Calculated properties

## SrNiCoSn2 [P4/nmm], +1% biaxial strain in the (001) plane
PBEsol results
average volume per atom: 20.3 Å^3/atom